DFT results

| Crystal | Symmetry | Method | V/N [Å³ per atom] |
|---|---|---|---|
| Al8Ni4Co3Rh | P4/mmm, tetragonal | DFT-LDA | 11.4 |